Simulation summary

Q: What does r2SCAN give for Pt₃AuZn₂ (No. 123)?
A: The 5d-projected electron count per Pt site in the occupied bands is 9.3, the DOS-weighted average of E − EF over occupied Pt 5d states is -3.01 eV, the 5d-projected electron count per Au site in the occupied bands is 9.7, the DOS-weighted average of E − EF over occupied Au 5d states is -4.14 eV, the 3d-projected electron count per Zn site in the occupied bands is 10 and the DOS-weighted average of E − EF over occupied Zn 3d states is -7.25 eV.

Q: What does r2SCAN+U give for Fe2OF3 (Pmn21)?
A: The density of states effective mass for electrons is 12 m_0, the conduction-band effective DOS at room temperature is 1.1e+21 cm^-3, the separation between the lowest conduction band and the next one of the same spin is 0.01 eV, the hole effective mass is 41 m_0, the hole density-of-states effective mass is 20 m_0 and the effective density of states in the valence band at room temperature is 2.3e+21 cm^-3.